Simulation summary

the reaction MoO2* → MoO* + O* on Si-terminated Mo5Si3(110) was studied in r²SCAN+rVV10//rev-vdW-DF2 (remark: this method puts whole depositions too far uphill), where its reaction energy with each species adsorbed separately equals -0.25 eV. Within r2SCAN, a Zn atom (with a share of the trapped electrons; neighbours O at 1.99, 2.02 and 2.31 Å; nearest metal Zn at 2.42 Å; 3.27 Å from the defect) at interstitial H (charge -1; as a hydroxyl; nearest metals Zn at 2.5 Å, Zn at 2.5 Å, Zn at 3.3 Å, Zn at 3.4 Å and Zn at 3.6 Å) in a-Ga-Zn-O (cation ratio Ga:Zn = 1:5) (remark: such values missed their lab check; a learned potential made the glass; it may ionize in a larger cell; metals trap two of the electrons, and in HSE06 such forms are almost never as stable as charge +1) is found to have a ⁶⁷Zn quadrupolar coupling constant C_Q of 21.9 MHz and a quadrupolar asymmetry parameter ηQ of 0.17. the first intermediate in the aqueous cleavage of the Si-Si bond of SiF3-SiF3 (a cluster model of silicon) by F⁻ (3 further explicit waters, etchant at 1 mol/L, associative path; at this point: adduct) was studied in ωB97M-V/SMD//B3LYP-D4, where its Wiberg bond order (WBO) of the silicon–silicon bond to the leaving group equals 0.80, its IAO partial charge of the central Si equals 1.63 e, its intrinsic atomic orbital (IAO) charge of the departing silicon equals 1.55 e and its Wiberg bond index of the newly formed Si–O bond equals 0.70. Ge on Se's site in MgZnSe2 in P-4m2 (an ordered alloy) was studied in r²SCAN+rVV10 (remark: this charge state isn't settled), where its Bader charge of the Ge atom in charge state +4 equals 0.57 e, its Bader charge of the Ge atom in charge state +2 equals 0.31 e, its Bader charge of the Ge atom in charge state +1 equals -0.58 e, its Bader charge of the Ge atom in charge state 0 equals -0.84 e and its Bader charge of the Ge atom in charge state -1 equals -1.19 e. Within HSE06, Nb on Hf's site next to interstitial N in monoclinic HfO2 in P21/c (charge -1, spin 1/2, about C1 symmetry, nucleus: Hf with 7 O at 2.05 to 2.24 Å, 4.09 Å from the atom with the most spin) (remark: this charge is never the stable one) is found to have a ∫(ρ↑ − ρ↓) dV over the atom's Voronoi cell of 0.003 electrons and a d-projected spin magnetization within the atom's PAW sphere of 0.003 electrons. The etch step (*O)3SiCl + HCl(g) + H2O(g) → (*O)2SiCl2 + *OH + H2O(g) (HCl breaking the Si-O back bond, with H2O as the proton's relay) on low-cristobalite SiO2(101) surface with 4.9 Cl per 100 Å² (supercell cross-section 1.63 nm²) was studied in r²SCAN+rVV10 (remark: not checked against measurements; a better way to the gas may need less), where its desorption energy of the gas-phase product equals 0.47 eV. The B-Hf pair (BAl–HfAl) in w-AlN (charge +1, C1 symmetry, atom: the defect's B, with 4 N as neighbours) was studied in r2SCAN, where its largest principal self-force constant with all other atoms frozen equals 17.1 eV/Å², its on-site force constant along the intermediate principal axis (all other atoms fixed) equals 15.3 eV/Å² and its on-site force constant along the softest direction (all other atoms fixed) equals 13.5 eV/Å². Within r2SCAN, Sn diffusion via vacancies in RhAl in Pm-3m, #221 (from substitutional Sn on the Rh sublattice plus an Rh vacancy, the most stable pair having Sn on an Al site) (remark: this method missed its lab check; may not be converged with the cell's size; an upper bound) is found to have an activation energy of diffusion at a fixed vacancy concentration of 3.11 eV. Al on Zr's site next to Ca on Zr's site in monoclinic ZrO2 in P21/c (charge -3, atom: Ca with 7 O at 2.22 to 2.49 Å, part of the defect) was studied in r2SCAN, where its ground-state Bader charge of Ca equals 1.57 e. The reaction GeH3* → GeH2* + H* (decomposition of an adsorbed fragment; the group's H moves to a surface Ge atom that is two bonds from its site, and its Ge atom bonds to a surface Ge atom that is two bonds from its site) at the two atoms of one dimer (Ge-GeH3 and Ge-H) on otherwise clean Ge(001)-2×1, strained by +1.5% in its plane (2.64 nm² cell) was studied in r²SCAN+rVV10 (remark: a state with two lone dangling bonds may have a lower, spin-polarized form), where its d_H-Ge (new bond, final state) equals 1.54 Å and its new Ge-Ge bond length in the product equals 2.53 Å. Within harmonic transition-state theory on r²SCAN+rVV10//rev-vdW-DF2, the reaction Mo(CH2CHCH2)Cp(CO)2* + O* → Mo(CH2CHCH2)Cp(CO)* + CO2* on Mo(111) (remark: the same calculation in rev-vdW-DF2 missed its lab check on barriers; the barrier may be far too high, as the path may not begin at the reactant's lowest pose; only an estimate, as no saddle converged) is found to have a log10(kf/s⁻¹) at 200 °C, per site at unit coverages of -7.6, a log10(kf/s⁻¹) at 300 °C, per site at unit coverages of -3.7 and a log10(kf/s⁻¹) at 400 °C, per site at unit coverages of -1.0. The ligand transfer F* + NbCl5 → Cl* + NbFCl4, which hands Cl to a top Al atom (originally bonded to 2 O and 2 F) on fluorinated α-Al2O3(0001) with 10.2 F/nm² (1.37 nm^2 surface supercell) was studied in r²SCAN+rVV10 (remark: not checked against measurements; the starting site has a lower form), where its initial-state adsorption energy E_ads (negative values indicate binding) equals -1.36 eV, its reaction energy from the separated reactants to the separated products equals -0.04 eV, its ΔE from separated reactants to adsorbed products, prior to desorption equals -1.36 eV and its product desorption energy equals 1.32 eV. Within rev-vdW-DF2, a 3-atom Zn nanocluster on a single-layer 1T-PtSe2 nanosheet (unreacted with the surface) (remark: the same calculation in r2SCAN+rVV10 missed its lab check) is found to have an E(heaped or upright) − E(flat-lying) of 0.06 eV. tin diffusion along the (11-21)[1-100] symmetric tilt grain boundary in hexagonal close-packed ruthenium was studied in r2SCAN (remark: this method missed its lab check), where its activation energy Q for diffusion parallel to [1-100], incl. any defect formation equals 3.18 eV, its activation energy Q for diffusion parallel to [11-2-6], incl. any defect formation equals 3.18 eV, its activation energy in the easiest direction minus the bulk value equals -1.60 eV and its segregation-corrected activation energy difference, Qgb + E_seg − Q_bulk (easiest direction) equals -2.13 eV. Within RPBE//rev-vdW-DF2, AlH(CH3)2 adsorbed on Al-terminated Al3Ta(110) precovered with 5.7 I per nm² (1.4 nm² cell) (remark: the same calculation in rev-vdW-DF2 missed its lab check on clean surfaces; an adsorbed state may be short-lived) is found to have an adsorption energy (negative values indicate binding) of -0.45 eV. the gas-phase dissociative electron attachment e⁻ + Cu(nacnac)(CNMe) → Cu(nacnac) + CNMe⁻ (as loosely held pieces) (CNMe: methyl isocyanide, nacnac: N,N'-dimethyl-2,4-pentanediiminato) was studied in ωB97M-V//ωB97X-D3(BJ) (remark: not checked against measurements), where its reaction threshold energy from thermochemistry at 0 K equals 1.59 eV.